First-principles data

splitting of Al(CH₃)₃* into Al(CH₃)₂* and CH₃* on the (110) face of molybdenum with preadsorbed iodine at 5.3 × 10¹⁴ cm⁻², 1.12 nm² of surface per periodic cell by harmonic transition-state theory on r²SCAN+rVV10//rev-vdW-DF2 (remark: the same calculation in rev-vdW-DF2 missed its lab check on clean surfaces' barriers; getting through the layer probably has a higher barrier; DFT didn't follow the whole path; may be too fast, as any rise to the separated fragments isn't counted) => log10 kf(200 °C) in s⁻¹ 10.2, log10 kf(300 °C) in s⁻¹ 10.0, log10 kf(400 °C) in s⁻¹ 9.9, base-10 logarithm of the reaction probability per incident gas molecule at 300 °C, if not blocked by the layer -2.4
bond-breaking step N₂O* → N₂* + O* on oxygen-precovered iridium (111), 9.7 O nm⁻², 1.03 nm² of surface per periodic cell by harmonic transition-state theory on rev-vdW-DF2 (remark: this method missed its lab check on clean surfaces' barriers; the layer rearranges into a higher form than its reference, and a lower one may exist; the search may have missed a lower arrangement of the layer) => log10 kf(200 °C) in s⁻¹ 3.3, log10 kf(300 °C) in s⁻¹ 4.5, log10 kf(400 °C) in s⁻¹ 5.4, log₁₀(k_−1/s⁻¹), reverse step, per site with θ = 1 for each reacting adsorbate, T = 300 °C -5.2, base-10 logarithm of the reaction probability per incident gas molecule at 300 °C, if not blocked by the layer -8.0
the reaction Rh(CH2CHCH2)(CO)2* → Rh(CO)2* + CH2CHCH2* on Rh(211) precovered with 7.5 O per nm², 1.07 nm² cell by harmonic transition-state theory on optB88-vdW//rev-vdW-DF2 (remark: the same calculation in rev-vdW-DF2 missed its lab check on clean surfaces' barriers; the layer rearranges into a higher form than its reference, and a lower one may exist; may be too fast, as any rise to the separated fragments isn't counted) => log10 kf(200 °C) in s⁻¹ 12.0, log10 kf(300 °C) in s⁻¹ 12.3, log10 kf(400 °C) in s⁻¹ 12.5, base-10 logarithm of the reaction probability per incident gas molecule at 300 °C, if not blocked by the layer 0.0
the reaction RuO4* → RuO3* + O* on Ru(10-15) precovered with 8.9 NH per nm², 1.35 nm² cell by harmonic transition-state theory on RPBE//rev-vdW-DF2 (remark: the layer rearranges into a higher form than its reference, and a lower one may exist; no saddle, as the path falls straight to the products; may be too fast, as any rise to the separated fragments isn't counted; further bonds break past the saddle) => log10 kf(200 °C) in s⁻¹ 6.9, log10 kf(300 °C) in s⁻¹ 7.8, log10 kf(400 °C) in s⁻¹ 8.5, base-10 logarithm of the reaction probability per incident gas molecule at 300 °C, if not blocked by the layer 0.0
RuCl₂(CO)* → RuCl(CO)* + Cl* on Al/Ru-terminated RuAl(110) by harmonic transition-state theory on RPBE//rev-vdW-DF2 => log10 kf(200 °C) in s⁻¹ 11.0, log10 kf(300 °C) in s⁻¹ 11.3, log10 kf(400 °C) in s⁻¹ 11.5, log₁₀(k_−1/s⁻¹), reverse step, per site with θ = 1 for each reacting adsorbate, T = 300 °C 8.7